Relaxed structures from a DFT study of Cu on Zn's site at the Zn core of the 30° Shockley partial in ZnSe (F-43m)

They can include metastable forms and reference structures, such as a clean host or a free molecule. Learned potentials proposed many of the starting structures, and made any amorphous part.

The defect in the dipole's cell (CuSe288Zn287, net moment 1 μB), relaxed in r2SCAN:
576
Lattice="21.4935 -19.6491 0.9503 20.2659 19.6491 -1.1305 0 0 16.0278" pbc="T T T"
Se 11.009 9.381 -0.535
Zn 27.237 10.249 -0.524
Se 27.235 12.682 -0.484
Se 15.692 6.116 -0.378
Zn 24.958 6.965 -0.409
Se 17.989 9.386 -0.377
Se 24.936 9.409 -0.432
Zn 13.332 10.186 -0.437
Zn 20.304 10.207 -0.375
Se 13.356 12.66 -0.432
Se 20.314 12.663 -0.353
Zn 15.685 13.463 -0.361
Zn 22.63 13.495 -0.385
Zn 22.735 3.674 -0.253
Se 22.663 6.126 -0.349
Zn 18.007 6.927 -0.343
Se 22.669 15.947 -0.312
Zn 18.073 16.759 -0.266
Se 25.252 -0.418 -0.052
Zn 13.71 0.405 -0.056
Zn 20.615 0.405 -0.078
Zn 27.515 0.447 -0.024
Se 16.159 -3.691 0.138
Se 23.121 -3.678 0.094
Zn 18.452 -2.865 0.079
Zn 25.435 -2.869 0.134
Se 30.206 -3.629 0.234
Se 13.917 -6.97 0.328
Se 27.866 -6.945 0.251
Zn 30.187 -6.12 0.327
Zn 11.546 -2.88 0.285
Zn 9.289 -6.168 0.534
Se 9.275 -3.745 0.601
Zn 32.552 -2.907 0.574
Se 37.232 -3.72 0.663
Zn 4.723 -2.857 0.756
Se 32.782 -0.418 0.849
Se 39.695 -0.428 0.81
Se 4.828 -0.404 0.89
Zn 37.411 0.413 0.858
Zn 9.398 0.323 1.001
Zn 2.551 0.431 0.967
Se 37.583 2.862 1.057
Zn 5.121 3.683 1.2
Zn 33.065 3.783 1.201
Se 33.066 6.204 1.268
Zn 30.723 0.642 1.377
Se 9.816 2.776 1.363
Zn 7.518 6.908 1.401
Se 30.753 3.019 1.45
Se 12.166 6.051 1.534
Zn 28.406 7.021 1.458
Se 28.406 9.45 1.466
Zn 26.083 13.498 1.535
Zn 12.18 3.552 1.583
Se 26.128 6.153 1.585
Zn 14.484 6.889 1.613
Se 14.494 9.364 1.574
Se 21.466 9.392 1.626
Zn 16.815 10.183 1.624
Zn 23.774 10.221 1.58
Se 16.839 12.649 1.641
Se 23.772 12.668 1.609
Se 23.905 2.846 1.748
Se 16.955 2.851 1.723
Zn 19.259 3.665 1.749
Zn 26.185 3.706 1.709
Se 19.187 6.12 1.665
Zn 21.495 6.939 1.655
Zn 19.161 13.474 1.656
Se 19.212 15.933 1.728
Zn 21.536 16.775 1.705
Se 21.791 -0.416 1.935
Zn 17.15 0.402 1.911
Se 14.872 -0.428 1.954
Se 28.709 -0.383 1.985
Zn 24.101 0.392 1.979
Se 24.257 -16.766 2.11
Zn 19.638 -15.945 2.134
Se 19.628 -3.681 2.09
Zn 14.977 -2.874 2.133
Zn 21.934 -2.863 2.088
Se 19.703 -13.494 2.208
Se 26.662 -13.502 2.228
Zn 22.025 -12.669 2.19
Se 22.044 -10.214 2.21
Zn 17.414 -9.391 2.246
Zn 24.366 -9.4 2.227
Se 17.384 -6.948 2.224
Se 24.358 -6.941 2.191
Zn 19.692 -6.129 2.177
Zn 26.678 -6.126 2.238
Se 26.642 -3.664 2.152
Zn 28.957 -2.83 2.179
Zn 15.118 -12.648 2.291
Se 29.019 -10.258 2.318
Se 15.104 -10.213 2.326
Zn 12.749 -6.145 2.334
Se 12.701 -3.719 2.285
Zn 31.338 -9.435 2.403
Se 31.352 -6.951 2.351
Zn 10.457 -9.399 2.478
Se 10.445 -6.972 2.523
Zn 33.685 -6.174 2.515
Se 33.732 -3.696 2.583
Zn 8.137 -2.869 2.616
Se 5.828 -3.716 2.741
Zn 36.081 -2.902 2.67
Se 36.235 -0.435 2.847
Zn 40.859 0.419 2.824
Se 8.238 -0.492 2.902
Zn 6.016 0.388 2.917
Zn 33.981 0.456 2.884
Se 1.385 -0.414 2.956
Zn 36.47 3.712 3.074
Se 6.271 2.845 3.206
Se 34.151 2.886 3.182
Zn 31.905 7.016 3.288
Zn 8.668 3.521 3.386
Se 8.674 6.038 3.408
Se 29.591 6.234 3.442
Zn 29.506 3.816 3.462
Zn 10.991 6.886 3.516
Se 11.005 9.371 3.467
Zn 27.237 10.248 3.484
Se 27.233 12.68 3.524
Se 13.428 2.808 3.627
Se 15.688 6.105 3.626
Zn 24.963 6.965 3.594
Se 17.988 9.381 3.63
Se 24.936 9.41 3.577
Zn 13.328 10.183 3.567
Zn 20.303 10.204 3.631
Se 13.354 12.657 3.572
Zn 15.683 13.462 3.644
Zn 22.629 13.493 3.623
Se 27.339 2.83 3.663
Zn 15.734 3.642 3.701
Zn 22.74 3.673 3.74
Se 22.666 6.126 3.658
Zn 18.004 6.921 3.661
Se 20.314 12.66 3.654
Se 22.667 15.945 3.696
Zn 18.072 16.759 3.739
Se 20.441 2.852 3.763
Se 11.417 -0.52 3.904
Se 18.32 -0.418 3.93
Zn 13.643 0.346 3.939
Zn 20.613 0.401 3.921
Se 25.32 -0.392 3.951
Cu 27.574 0.445 3.982
Se 20.772 -16.777 4.129
Zn 23.104 -15.945 4.115
Se 16.154 -3.687 4.143
Se 23.124 -3.679 4.098
Zn 18.449 -2.865 4.084
Zn 25.429 -2.816 4.126
Se 23.173 -13.488 4.19
Zn 18.563 -12.666 4.219
Zn 25.504 -12.677 4.224
Se 18.568 -10.218 4.245
Se 25.53 -10.214 4.236
Zn 20.884 -9.397 4.214
Se 20.864 -6.946 4.183
Zn 16.214 -6.13 4.229
Zn 23.178 -6.129 4.185
Se 30.195 -3.618 4.237
Se 16.247 -13.494 4.282
Zn 13.941 -9.397 4.338
Zn 27.859 -9.41 4.302
Se 13.915 -6.963 4.33
Se 27.864 -6.937 4.254
Zn 30.183 -6.107 4.331
Zn 11.554 -2.871 4.324
Se 11.628 -10.205 4.463
Zn 9.282 -6.155 4.546
Se 9.265 -3.737 4.609
Zn 32.535 -2.9 4.58
Se 37.232 -3.721 4.668
Zn 4.721 -2.863 4.767
Se 39.695 -0.428 4.817
Se 4.814 -0.409 4.905
Se 32.74 -0.407 4.852
Zn 37.411 0.412 4.864
Zn 2.541 0.431 4.972
Se 37.584 2.862 5.064
Zn 5.108 3.688 5.194
Zn 33.062 3.783 5.204
Se 33.064 6.204 5.274
Zn 30.675 0.664 5.389
Se 9.903 2.779 5.446
Se 30.742 3.032 5.442
Zn 7.511 6.922 5.374
Se 12.187 6.097 5.54
Zn 28.406 7.018 5.456
Se 28.406 9.447 5.474
Zn 26.089 13.505 5.541
Zn 12.213 3.623 5.587
Zn 26.185 3.698 5.614
Se 26.129 6.15 5.592
Zn 14.506 6.91 5.617
Se 14.501 9.379 5.58
Se 21.467 9.393 5.633
Zn 16.821 10.191 5.629
Zn 23.775 10.225 5.587
Se 16.841 12.654 5.647
Se 23.777 12.672 5.617
Se 16.949 2.851 5.726
Zn 19.255 3.665 5.75
Se 19.185 6.12 5.672
Zn 21.494 6.94 5.657
Zn 19.163 13.477 5.663
Se 19.212 15.935 5.734
Zn 21.536 16.777 5.712
Zn 10.297 0.316 5.817
Se 23.905 2.852 5.751
Se 21.785 -0.417 5.94
Zn 17.141 0.402 5.915
Zn 24.087 0.394 5.88
Se 14.862 -0.429 5.958
Se 28.697 -0.432 5.973
Se 24.249 -16.766 6.116
Zn 19.639 -15.946 6.141
Se 19.627 -3.682 6.096
Se 26.642 -3.672 6.148
Zn 14.984 -2.871 6.146
Zn 21.932 -2.865 6.081
Se 19.703 -13.495 6.215
Se 26.658 -13.499 6.227
Zn 22.026 -12.671 6.198
Se 22.043 -10.215 6.217
Zn 24.366 -9.403 6.235
Se 17.383 -6.949 6.229
Se 24.356 -6.944 6.197
Zn 19.691 -6.13 6.181
Zn 26.675 -6.132 6.244
Zn 28.968 -2.866 6.211
Zn 15.116 -12.647 6.297
Se 15.102 -10.212 6.331
Se 29.018 -10.249 6.314
Zn 17.413 -9.392 6.252
Zn 12.752 -6.162 6.346
Se 12.713 -3.735 6.3
Zn 31.34 -9.437 6.405
Se 31.352 -6.952 6.353
Zn 10.457 -9.405 6.482
Se 10.446 -6.978 6.525
Zn 33.684 -6.174 6.519
Se 33.731 -3.695 6.583
Zn 8.157 -2.87 6.643
Se 5.842 -3.704 6.75
Zn 36.081 -2.901 6.674
Se 36.226 -0.434 6.85
Zn 40.859 0.419 6.832
Se 8.211 -0.442 6.866
Zn 5.976 0.456 6.905
Zn 33.968 0.453 6.87
Se 1.386 -0.413 6.967
Zn 36.467 3.711 7.078
Se 6.278 2.889 7.201
Se 34.146 2.882 7.185
Zn 31.902 7.014 7.294
Zn 8.669 3.646 7.369
Se 8.666 6.115 7.401
Se 29.585 6.227 7.449
Zn 29.545 3.812 7.458
Zn 11.003 6.898 7.529
Se 11.008 9.382 7.476
Zn 27.237 10.248 7.49
Se 27.235 12.682 7.531
Se 13.447 2.837 7.633
Se 15.692 6.116 7.636
Zn 24.96 6.964 7.595
Se 17.989 9.386 7.637
Se 24.936 9.409 7.584
Zn 13.331 10.187 7.576
Zn 20.304 10.206 7.638
Se 13.355 12.661 7.578
Zn 22.63 13.495 7.629
Se 27.326 2.882 7.666
Zn 15.757 3.657 7.714
Zn 22.735 3.676 7.736
Se 22.664 6.128 7.665
Zn 18.008 6.927 7.669
Se 20.315 12.662 7.661
Zn 15.685 13.464 7.651
Se 22.669 15.947 7.701
Zn 18.073 16.759 7.746
Se 20.438 2.854 7.769
Se 18.318 -0.417 7.935
Se 25.24 -0.422 7.946
Zn 20.61 0.405 7.922
Zn 27.495 0.452 7.906
Se 11.463 -0.467 7.967
Zn 13.71 0.405 7.958
Se 20.773 -16.777 8.137
Zn 23.106 -15.946 8.126
Se 23.119 -3.68 8.103
Zn 18.451 -2.865 8.091
Zn 25.435 -2.873 8.124
Se 23.176 -13.489 8.199
Zn 18.561 -12.667 8.226
Zn 25.51 -12.684 8.233
Se 25.531 -10.219 8.244
Zn 20.882 -9.398 8.22
Se 20.861 -6.946 8.189
Zn 16.216 -6.134 8.235
Zn 23.176 -6.134 8.19
Se 16.158 -3.692 8.152
Se 16.244 -13.495 8.288
Se 18.566 -10.218 8.251
Zn 13.94 -9.403 8.346
Zn 27.862 -9.426 8.312
Se 13.917 -6.97 8.342
Se 27.864 -6.948 8.261
Zn 30.187 -6.131 8.342
Se 30.208 -3.64 8.257
Zn 11.546 -2.88 8.299
Se 11.625 -10.208 8.472
Zn 9.289 -6.168 8.547
Se 9.275 -3.745 8.615
Zn 32.55 -2.918 8.589
Se 37.231 -3.719 8.674
Zn 4.723 -2.857 8.77
Se 39.69 -0.427 8.822
Se 4.829 -0.404 8.904
Se 32.768 -0.422 8.868
Zn 37.406 0.413 8.866
Zn 9.397 0.323 9.014
Zn 2.551 0.43 8.981
Se 37.581 2.861 9.07
Zn 5.121 3.682 9.214
Zn 33.071 3.783 9.209
Se 33.063 6.202 9.28
Zn 30.724 0.655 9.387
Se 9.816 2.775 9.377
Zn 7.518 6.906 9.415
Se 30.746 3.024 9.453
Se 12.166 6.051 9.548
Zn 28.409 7.018 9.466
Se 28.406 9.446 9.481
Zn 26.083 13.497 9.549
Zn 12.18 3.552 9.596
Se 26.129 6.152 9.6
Zn 14.484 6.889 9.626
Se 14.493 9.364 9.586
Se 21.465 9.392 9.64
Zn 16.814 10.183 9.637
Zn 23.774 10.221 9.594
Se 23.772 12.667 9.624
Se 16.954 2.851 9.738
Zn 26.166 3.711 9.663
Se 19.186 6.121 9.679
Zn 21.493 6.94 9.666
Se 16.839 12.649 9.654
Zn 19.161 13.474 9.669
Se 19.212 15.933 9.74
Zn 21.537 16.775 9.718
Se 23.897 2.854 9.759
Zn 19.258 3.667 9.76
Se 21.78 -0.419 9.947
Zn 17.15 0.402 9.925
Zn 24.068 0.408 9.928
Se 14.872 -0.428 9.969
Se 28.701 -0.414 9.967
Se 24.257 -16.767 10.124
Zn 19.637 -15.946 10.147
Se 19.627 -3.682 10.104
Zn 14.977 -2.875 10.147
Zn 21.933 -2.869 10.092
Se 19.701 -13.495 10.221
Se 26.662 -13.503 10.242
Zn 22.024 -12.67 10.204
Se 22.042 -10.215 10.224
Zn 24.364 -9.404 10.24
Se 17.383 -6.949 10.238
Se 24.355 -6.943 10.203
Zn 19.691 -6.131 10.189
Zn 26.677 -6.143 10.249
Se 26.638 -3.675 10.159
Zn 28.962 -2.891 10.209
Zn 15.117 -12.649 10.304
Se 29.019 -10.259 10.331
Se 15.103 -10.215 10.339
Zn 17.413 -9.393 10.26
Zn 12.748 -6.146 10.348
Se 12.701 -3.72 10.299
Zn 31.339 -9.441 10.417
Se 31.355 -6.958 10.367
Zn 10.457 -9.401 10.491
Se 10.445 -6.973 10.537
Zn 33.688 -6.18 10.529
Se 33.737 -3.701 10.595
Zn 8.137 -2.869 10.63
Zn 36.086 -2.903 10.682
Se 5.828 -3.716 10.756
Zn 40.859 0.419 10.835
Se 8.239 -0.493 10.916
Se 36.236 -0.436 10.86
Zn 6.017 0.388 10.931
Zn 33.984 0.457 10.89
Se 1.385 -0.414 10.969
Zn 36.471 3.712 11.086
Se 6.271 2.845 11.22
Se 34.148 2.885 11.193
Zn 31.905 7.013 11.302
Zn 8.668 3.521 11.4
Se 8.674 6.037 11.422
Zn 29.551 3.811 11.477
Se 29.588 6.225 11.458
Zn 10.991 6.883 11.53
Se 11.006 9.368 11.482
Zn 27.237 10.246 11.498
Se 27.233 12.678 11.538
Se 13.428 2.807 11.641
Se 15.687 6.106 11.639
Zn 24.959 6.963 11.609
Se 17.987 9.382 11.643
Se 24.936 9.407 11.591
Zn 13.329 10.18 11.581
Zn 20.302 10.204 11.645
Se 13.356 12.655 11.586
Zn 22.629 13.493 11.636
Se 27.329 2.884 11.684
Zn 15.734 3.642 11.715
Se 22.663 6.128 11.673
Zn 18.002 6.922 11.675
Se 20.313 12.661 11.668
Zn 15.685 13.461 11.658
Se 22.666 15.945 11.71
Se 20.438 2.852 11.778
Zn 22.731 3.679 11.757
Zn 18.075 16.759 11.753
Se 11.418 -0.521 11.92
Se 18.32 -0.418 11.945
Zn 20.611 0.405 11.938
Zn 27.493 0.458 11.944
Se 25.243 -0.424 11.959
Zn 13.643 0.346 11.953
Se 20.772 -16.777 12.142
Zn 23.104 -15.945 12.128
Se 23.119 -3.682 12.113
Zn 18.449 -2.866 12.099
Zn 25.433 -2.879 12.145
Se 23.173 -13.489 12.204
Zn 18.562 -12.666 12.233
Zn 25.504 -12.678 12.238
Se 25.529 -10.214 12.25
Zn 20.883 -9.399 12.228
Se 20.862 -6.946 12.197
Zn 16.214 -6.131 12.243
Zn 23.177 -6.137 12.2
Se 16.154 -3.688 12.157
Se 16.245 -13.494 12.296
Se 18.567 -10.218 12.259
Zn 27.859 -9.415 12.316
Se 13.914 -6.965 12.344
Se 27.864 -6.94 12.269
Zn 30.188 -6.125 12.349
Se 30.205 -3.628 12.258
Zn 11.554 -2.873 12.338
Zn 13.94 -9.399 12.351
Se 11.626 -10.209 12.477
Zn 9.281 -6.156 12.56
Se 9.265 -3.738 12.623
Zn 32.553 -2.914 12.597
Se 37.234 -3.722 12.682
Zn 4.72 -2.863 12.781
Se 39.698 -0.428 12.83
Se 4.813 -0.409 12.919
Se 32.771 -0.42 12.876
Zn 37.416 0.414 12.875
Zn 2.54 0.431 12.985
Se 37.584 2.863 13.077
Zn 5.108 3.687 13.208
Zn 33.074 3.786 13.22
Se 33.063 6.205 13.289
Zn 30.734 0.661 13.42
Zn 7.511 6.921 13.389
Se 9.903 2.779 13.46
Se 30.75 3.028 13.468
Zn 28.41 7.015 13.479
Se 28.406 9.443 13.488
Zn 12.213 3.623 13.602
Se 12.187 6.096 13.555
Se 26.129 6.15 13.608
Zn 14.506 6.909 13.632
Se 14.501 9.378 13.594
Se 21.466 9.393 13.647
Zn 16.821 10.191 13.644
Zn 23.774 10.225 13.601
Se 23.776 12.672 13.63
Zn 26.088 13.505 13.555
Se 16.948 2.85 13.74
Zn 26.168 3.709 13.697
Se 19.183 6.121 13.686
Zn 21.491 6.94 13.676
Se 16.841 12.654 13.662
Zn 19.163 13.477 13.677
Se 19.212 15.935 13.749
Zn 21.536 16.777 13.726
Zn 10.296 0.317 13.831
Se 23.898 2.853 13.77
Zn 19.253 3.666 13.768
Zn 17.142 0.403 13.931
Se 14.862 -0.429 13.973
Se 21.785 -0.419 13.956
Se 28.704 -0.405 13.972
Zn 24.076 0.408 13.957
Se 24.249 -16.766 14.129
Se 19.628 -3.682 14.111
Zn 21.933 -2.869 14.106
Zn 19.64 -15.945 14.155
Se 19.703 -13.494 14.229
Se 26.658 -13.499 14.241
Zn 22.026 -12.67 14.212
Se 22.044 -10.215 14.232
Se 17.384 -6.948 14.243
Se 24.357 -6.943 14.213
Zn 19.692 -6.131 14.197
Se 26.641 -3.672 14.172
Zn 14.984 -2.871 14.161
Zn 28.965 -2.885 14.22
Zn 15.117 -12.647 14.311
Se 15.102 -10.212 14.345
Se 29.018 -10.25 14.329
Zn 17.413 -9.392 14.267
Zn 24.366 -9.403 14.25
Zn 26.678 -6.142 14.262
Se 12.714 -3.736 14.314
Zn 31.341 -9.441 14.421
Se 31.355 -6.956 14.371
Zn 12.752 -6.163 14.361
Zn 10.457 -9.407 14.497
Se 10.446 -6.98 14.539
Zn 33.689 -6.18 14.536
Se 33.738 -3.701 14.602
Zn 8.157 -2.87 14.657
Zn 36.087 -2.904 14.689
Se 5.842 -3.704 14.763
Zn 40.86 0.419 14.846
Se 8.21 -0.442 14.88
Se 36.243 -0.437 14.865
Zn 5.975 0.456 14.919
Zn 33.994 0.458 14.901
Se 1.386 -0.413 14.981
Zn 36.472 3.713 15.093
Se 6.278 2.889 15.215
Se 34.152 2.887 15.202
Zn 31.903 7.014 15.313
Zn 8.669 3.646 15.383
Se 8.666 6.115 15.415
Zn 29.548 3.809 15.502
Se 29.587 6.224 15.468
Zn 11.003 6.898 15.544
Se 13.447 2.837 15.648
Se 27.331 2.878 15.702
Zn 15.757 3.657 15.729
Se 20.438 2.852 15.784
Se 18.321 -0.417 15.949
Se 11.463 -0.467 15.981
Zn 23.106 -15.945 16.139
Se 20.773 -16.776 16.151
Se 23.176 -13.489 16.213
Zn 18.563 -12.665 16.24
Zn 25.511 -12.683 16.248
Zn 20.883 -9.397 16.235
Se 20.863 -6.945 16.204
Zn 16.216 -6.134 16.25
Zn 23.177 -6.132 16.209
Se 16.246 -13.492 16.302
Se 18.568 -10.217 16.265
Se 25.532 -10.218 16.259
Zn 27.863 -9.423 16.328
Zn 13.94 -9.403 16.361
Se 11.625 -10.207 16.486
